Calculated properties

DFT-PBEsol gives TiW3Al2C2 in P3m1, no. 156 a second-order elastic constant C33 of 345.4 GPa and a second-order elastic constant C44 of 151.7 GPa. DFT-PBEsol predicts that Ni6AlBi in P4/mmm, no. 123 has a unit-cell parameter a of 3.663 angstrom and a lattice parameter c of 7.236 angstrom. DFT-PBE gives the (110) facet of IrNi2Au in Pmmm, no. 47 (4.3 Å film) a γ_surf of 1.6 J m-2. rSCAN predicts that a neutral antimony monovacancy (V_Sb) in Na3SbO3 in I-43m, no. 217 (28-atom cell) has a calculated width of the largest electronic gap close to EF of 2.082 eV and a calculated energy of the lowest unoccupied state relative to the highest occupied state of 0.078 eV. DFT (LDA) gives the (111) surface of LaB6 in Pm-3m (11.9 Å film) a calculated band-gap energy of 0.0 eV. DFT-PBEsol gives the (001) facet of GdN in Fm-3m, no. 225 (14.8 Å film) a DOS within ~0.2 eV of EF of 0.027 states/eV per atom, a spin polarisation in the vicinity of the Fermi level of 65.84 % and a maximum site-projected spin moment of 6.811 μ_B. RPBE predicts that the neutral oxygen interstitial (O_i) in pseudocubic CdIn2Se4 (28-atom cell, from the pure elements) (remark: doubtful: it includes the strain energy of another functional's geometry) has a defect formation energy of 0.1 eV. DFT-PBE gives the (110) facet of ordered Cd0.5Zn0.5Sb2 in F222, no. 22 (6.9 Å film) an E_vac − E_VBM of 4.4 eV. DFT-PBE gives the (010) facet of SnGeSiN4 in P21/m, no. 11 (6.3 Å film) a γ_surf of 1.7 J m-2. DFT-PBEsol predicts that substitutional germanium on the nitrogen site (Ge_N) in ordered Sc0.5In0.5N in R-3m, no. 166 (under +1.2% of biaxial strain in the (0001) plane ({111} on the underlying cubic axes), 1 in 14) has a unit-cell parameter a of 3.291 angstrom, a lattice parameter c of 15.89 angstrom, an average of the 6 shortest interatomic distances from the doping site of 2.517 angstrom and a relative change in mean atomic volume of 2.791 %. DFT-PBEsol gives the (10-11) facet of Rb2CO3 in P63/mcm, no. 193 (6.1 Å film) an E_vac − E_VBM of 3.3 eV. SevenNet-0 (machine-learned potential) predicts that HfWO4 in P21, no. 4 has a bulk modulus B0 of 161 GPa. PBE+D3(BJ) predicts that HfZrVSe6 in P3m1 has a heat of formation of -0.8 eV atom⁻¹. EAM (force field) predicts that the (001) facet of Au in Im-3m, no. 229 (14.9 Å film) has a γ_surf of 0.7 J m-2. In experiments on Au (fcc, Fm-3m), the mean surface energy is 1.4 J/m². DFT-PBE gives Zr substituting for Ta (next to 4 Cd, 4 Sc and 4 Ta) in Sc3Ta3Cd2 in P-4m2 (1 in 12) a substitution energy E_sub of -0.2 eV. DFT-PBEsol gives Al substituting for Ge in Na2GeO3 in Cm (1 in 6) a total magnetic moment per cell of 0.998 μ_B and a maximum site-projected spin moment of 0.335 μ_B.